DFT results

Neutral Si on the Ta site in Si4 Ta1 Ti1 (#22) (48-atom cell, from the pure elements) was studied in r2SCAN, where its formation energy equals 5.1 eV.